{"compound": "Ga2O3 in the amorphous state", "system": "Ga atom (bonded to 4 O; 3.36 Å from the defect) at interstitial H (charge -1; as H on metal; nearest metals Ga at 1.5 Å, Ga at 2.9 Å, Ga at 2.9 Å, Ga at 3.0 Å and Ga at 3.3 Å)", "method": "DFT (r2SCAN)", "remark": "such values missed their lab check; a learned potential made the glass; usually not the lowest form at this charge; the sign means little, as η is near 1", "quadrupole coupling C_Q of ⁷¹Ga [MHz]": 29.3, "field-gradient asymmetry η": 0.90}
{"compound": "clean Cu(111) surface", "system": "reaction HfCp(NMe2)3 → C11H22HfN3* + H* (by C-H scission; HfCp(NMe2)3 = (cyclopentadienyl)tris(dimethylamido)hafnium) at a full inhibitor layer of pyrrole (bound by pyrrole → C4H4N* + ½ H2; 4.0 per nm²), lateral cell area: 1.48 nm²", "method": "optB88-vdW//r²SCAN+rVV10", "remark": "not checked against measurements; an unconfirmed saddle; the inhibitors move aside, over an unknown barrier", "transition-state energy (relative to the separated reactants) [eV]": -0.05, "activation barrier (from the adsorbed state) [eV]": 1.08, "shift of the transition-state energy by the inhibitor (inhibited less uninhibited surface, each at its best site) [eV]": 0.48}
{"compound": "amorphous In-Ga oxide (In:Ga = 1:5)", "system": "In atom (neighbours O at 2.08, 2.08, 2.17, 2.22 and 2.29 Å; H at 2.38 Å; nearest metal Ga at 3.06 Å; 2.38 Å from the defect) at an O vacancy holding two H (charge +1; as H2; the missing O was bonded to 1 In and 2 Ga; nearest metals Ga at 1.9 Å, Ga at 2.2 Å, In at 2.4 Å, Ga at 3.3 Å and Ga at 3.6 Å)", "method": "HSE06 on r²SCAN geometries", "remark": "a learned potential made the glass; this form is never the stable one in HSE06", "net s spin on the atom (in its PAW sphere) [electrons]": 0.008, "net p spin on the atom (in its PAW sphere) [electrons]": 0.010, "net d spin on the atom (in its PAW sphere) [electrons]": 0.006}
{"compound": "polar orthorhombic (Pca21) ZrO2 with In on 12.5% of the cation sites and compensating vacancies on 3.12% of the O sites", "system": "stress-free, one quasi-random Zr28In4O62 cell, single domain, axis 1 the long one and 3 along the polarization as counted from fluorite", "method": "DFT (r2SCAN)", "remark": "not checked against measurements", "elastic constant C44 [GPa]": 74, "elastic constant C55 [GPa]": 55, "elastic constant C66 [GPa]": 92}
{"compound": "a-InGaZnO4 at a low density of 5.53 g/cm³", "system": "O atom (bonded to 1 Ga and 2 Zn; 3.45 Å from the defect) at an O vacancy (charge 0; the missing O was bonded to 2 In and 1 Ga; nearest metals Ga at 1.2 Å, In at 1.8 Å, In at 2.6 Å, Ga at 3.3 Å and Zn at 3.6 Å)", "method": "DFT (r2SCAN)", "remark": "not checked against measurements; a learned potential made the glass; with the core hole its sign may differ", "initial-state O 1s binding-energy shift (relative to its element's mean in the defect-free film) [eV]": 0.47, "initial-state O 1s binding-energy shift (relative to the same atom without the defect) [eV]": 0.04}
{"compound": "zinc-blende GaAs", "system": "vacancy on the As sublattice, charge state +3, free-carrier scattering neglected, defect concentration 1 × 10²⁰ cm⁻³, T = 300 K, RTA", "method": "PBEsol (partly with r²SCAN force constants) + T-matrix and Boltzmann transport", "remark": "the same calculation in r2SCAN missed its lab check on dopants that give free carriers; the defect's scattering is probably a little low; a lower structure may have been missed; this charge state may not be the stable one", "phonon frequency (below which 50% of the heat is carried) [THz]": 1.1, "phonon mean free path (below which 50% of the heat is carried) [nm]": 160}
{"compound": "a-HfO2 with an OH site density of 6.7 sites/nm²", "system": "inhibitor layer of bis(dimethylamino)dimethylsilane (bound by SiMe2(NMe2)2 + H* → SiC4H12N* + C2H7N), lateral cell area: 1.19 nm²", "method": "ωB97M-V//r²SCAN+rVV10", "remark": "r2SCAN+rVV10 missed its lab check on layers' densities and losses; one patch of a glass that a learned potential made; sensitive to the site; the full layer is bonded otherwise than a lone molecule", "saturation coverage (until sites run out or further molecules gain over 0.6 eV less than the first) [molecules per nm²]": 2.5}
{"compound": "a 5-layer stack of BN in Ab Ca Ac Ba Ab stacking", "system": "sites lettered from the bottom, anions in capitals", "method": "rev-vdW-DF2 with spin-orbit coupling", "remark": "not checked against measurements", "conduction band minimum relative to the vacuum above (at M) [eV]": -1.931, "share of the conduction band minimum on layer 1 from the bottom [%]": 14, "share of the conduction band minimum on layer 2 from the bottom [%]": 37, "share of the conduction band minimum on layer 3 from the bottom [%]": 33, "share of the conduction band minimum on layer 4 from the bottom [%]": 14, "share of the conduction band minimum on layer 5 from the bottom [%]": 2}
{"compound": "α-cristobalite SiO2(101) with 4.9 Q3 silanols per nm²", "system": "etch step (*O)3SiF + FNO(g) → (*O)2SiF2 + *ONO (FNO breaking the Si-O back bond), lateral cell area of 1.63 nm²", "method": "transition-state theory on HSE06-D3(BJ)//r²SCAN+rVV10", "remark": "r2SCAN+rVV10 missed its lab check on barriers; a lower path may exist", "log10 of the rate of crossing the barrier in s⁻¹ (from the gas at 1 Torr, per free site, 25 °C)": -10.2, "log10 of the rate of crossing the barrier in s⁻¹ (from the gas at 1 Torr, per free site, 250 °C)": -5.5, "log10 of the rate of crossing the barrier in s⁻¹ (from the gas at 1 Torr, per free site, 600 °C)": -2.8, "log10 of the rate constant of crossing the barrier in s⁻¹ (from the adsorbed state, 25 °C)": -5.6, "log10 of the rate constant of crossing the barrier in s⁻¹ (from the adsorbed state, 250 °C)": 1.6, "log10 of the rate constant of crossing the barrier in s⁻¹ (from the adsorbed state, 600 °C)": 5.4}
{"compound": "SrAu2Ge2", "space_group": "I4/mmm", "system": "r2SCAN structure", "method": "hybrid DFT (HSE06)", "mean Fermi velocity [×10⁵ m/s]": 11.1}
{"compound": "native copper oxide modeled as Cu2O(100) with 5.6 bridging OH nm⁻²", "system": "reaction OH* + BuPO3H2 → O2P(OH)Bu* + H2O (BuPO3H2 = butylphosphonic acid), 10 Pa gas pressure, 1.43 nm² cell", "method": "transition-state theory on r²SCAN+rVV10", "remark": "this method missed its lab check on sticking probabilities", "Arrhenius activation energy of the reaction from the adsorbed state (250 °C) [eV]": 0.41, "log10 of the prefactor of the reaction from the adsorbed state in s⁻¹ (250 °C)": 12.9, "log10 of the rate constant of the reaction from the adsorbed state in s⁻¹ (250 °C)": 9.0, "log10 of the reverse rate constant in s⁻¹ (250 °C)": 13.0, "log10 of the reaction probability per collision (250 °C)": 0.0}
{"compound": "gas-phase reaction Hf(NH2)3(NMe2) → Hf(NH2)3 + NMe2", "method": "CCSD(T)//PBE0-D3(BJ)", "remark": "not checked against measurements; a structure keeps a stray imaginary mode", "bond dissociation enthalpy at 298 K [kJ/mol]": 393.2}
{"compound": "SiCl4 at the H-terminated 4H-SiC(000-1) surface, one H atom per topmost C", "system": "adsorbed as the whole molecule, 1.02 per square nanometre", "method": "RPBE-D3//r²SCAN+rVV10", "remark": "not checked against measurements", "adsorption energy (negative if bound) [eV]": -0.40}
{"compound": "gas-phase dissociative ionization e⁻ + Ti(SiMe3)Cl3 → TiCl3 + SiMe3⁺ + 2 e⁻", "method": "r²SCAN-D4//ωB97X-D3(BJ)", "remark": "not checked against measurements", "thermochemical threshold energy at 0 K [eV]": 8.18}
{"compound": "8-formula-unit perovskite SrHfO3 cell containing 2 Nb in place of Hf and 1 vacant Sr site", "system": "0 K clamped monodomain response, lowest-energy atomic arrangement found, zero-stress geometry in P1, axes apc ≤ bpc ≤ cpc", "method": "DFT (LDA)", "remark": "the same calculation in r2SCAN+rVV10 missed its lab check; the cell is polar, so this may be a frozen ferroelectric's response", "mean static permittivity": 39.2, "static permittivity along a": 39.8, "static permittivity along b": 40.5, "static permittivity along c": 37.2}
{"compound": "an isolated pair of neutral Li and Si atoms", "system": "lowest electronic state found, classical scattering by the repulsive part of the potential, by centre-of-mass energy", "method": "scalar-relativistic ωB97M-V", "remark": "not checked against measurements", "momentum-transfer cross section (at 100 eV) [Å²]": 1.36, "momentum-transfer cross section (at 300 eV) [Å²]": 0.649, "momentum-transfer cross section (at 1000 eV) [Å²]": 0.219, "momentum-transfer cross section (at 3000 eV) [Å²]": 0.0659}
{"compound": "free-standing Hf0.5Zr0.5O2 slab (parent phase: polar orthorhombic Pca21, orientation: (111), cation layers: 2)", "system": "polarization along the c axis, alternating Hf/Zr layers, coverage of 4 H2O per 45 Å² on each surface", "method": "HSE06 on r²SCAN+rVV10 geometries", "remark": "this method missed its lab check; some molecules are loosely bound and turn easily; sensitive to the arrangement of H; the k-mesh can miss a band edge", "ionisation energy (from the bulk band edge, polarization's positive face) [eV]": 6.43, "ionisation energy (from the bulk band edge, polarization's negative face) [eV]": 6.81}
{"compound": "clean Ru(0001) surface", "system": "W atom (in Cl3W; bonded to 3 Cl, and to 3 Ru of the surface) of reacted WCl5 (split into Cl3W (on Ru) and 2 × Cl (on Ru)), adsorption density 0.99 nm⁻²", "method": "PBEsol ΔSCF on r²SCAN+rVV10 geometries", "remark": "its lab check passed, but had no case like this; its calibration, in a metal, may not carry over; other products may be lower; less sure for a transition metal in a compound", "core-level W 4f7/2 binding energy (from the Fermi level, calibrated to one measured line) [eV]": 32.00}
{"compound": "V", "space_group": "Im-3m", "system": "C diffusing interstitially", "method": "r²SCAN+rVV10 on rescaled r²SCAN geometries", "remark": "the same calculation in r2SCAN missed its lab check on diffusivities; run without spin, though r2SCAN would give the crystal moments", "migration barrier for diffusion in three dimensions (without zero-point energy) [eV]": 1.13, "migration barrier for diffusion in three dimensions (with zero-point energy from r2SCAN) [eV]": 1.09}
{"compound": "amorphous In-Ga-Zn oxide (In:Ga:Zn = 1:3:2)", "system": "H atom (neighbours Ga at 1.76 Å (which has 4 O), In at 1.94 Å (4 O); nearest O at 2.50 and 2.62 Å; H at 2.20 Å) at an O vacancy holding two H (charge 0; as two H on metals; the missing O was bonded to 2 In and 1 Ga; nearest metals In at 1.8 Å, Ga at 1.8 Å, In at 2.3 Å, Ga at 3.1 Å and Ga at 3.2 Å)", "method": "LAK on r²SCAN geometries", "remark": "such values missed their lab check, which had only other elements; a learned potential made the glass", "quadrupole coupling C_Q of ²H [MHz]": 0.041, "field-gradient asymmetry η": 0.74}
{"compound": "H-passivated Ge(001)-(2×1)", "system": "neutral Sb atom on Ge's site, 1.28 nm² slab cell", "method": "RPBE//r²SCAN+rVV10", "remark": "r2SCAN+rVV10 missed its lab check", "segregation energy from the ninth atomic layer to the sixth atomic layer (negative if favourable) [eV]": -0.05, "segregation energy from the ninth atomic layer to the top atomic layer, with that site's H gone to the gas as ½ H2 (negative if favourable) [eV]": -1.26}
{"compound": "Zn(C2H4)(C2H5) + H2 abstraction channel of the gas-phase H + Zn(C2H5)2 reaction", "method": "CCSD(T)//ωB97X-D3(BJ)", "remark": "the same calculation in ωB97M-V missed its lab check on activation energies; its basis overbinds saddles with such heavy atoms, so the barrier is probably too low", "activation enthalpy at 298 K (from separated reactants, doublet path) [kJ/mol]": 26.4}
{"compound": "clean Si(001)-2×1, strained by +3.0% in its plane", "system": "reaction SiH4(g) → SiH3* + H* (dissociative adsorption) at the two atoms of one dimer (bare Si and bare Si), 2.51 nm² cell", "method": "transition-state theory on rev-vdW-DF2//r²SCAN+rVV10", "remark": "r2SCAN+rVV10 missed its lab check on barriers", "log10 of the rate constant of crossing the barrier in s⁻¹ (from the adsorbed state, 800 °C)": 11.0}
{"compound": "the aqueous oxidation of the Si-H bond of Si(OH)3-H by peracetic acid", "system": "3 further explicit waters, etchant at 1 mol/L, multistep oxidation", "method": "LC-ωPBE-D3(BJ)/SMD//B3LYP-D4", "remark": "this method missed its lab check", "Gibbs energy of the reactant complex relative to the separated reactants (25 °C) [kJ/mol]": 13.7, "Gibbs energy of the first intermediate relative to the separated reactants (adduct, 25 °C) [kJ/mol]": 66.8, "Gibbs energy of the second transition state relative to the separated reactants (2 H transfers, 25 °C) [kJ/mol]": 70.6, "Gibbs energy of the second intermediate relative to the separated reactants (adduct, 25 °C) [kJ/mol]": 46.8, "Gibbs energy of the third transition state relative to the separated reactants (H-O forms, Si-H breaks, O-O breaks and 2 H transfers, 25 °C) [kJ/mol]": 121.2, "Gibbs energy of the product complex relative to the separated reactants (25 °C) [kJ/mol]": -441.0}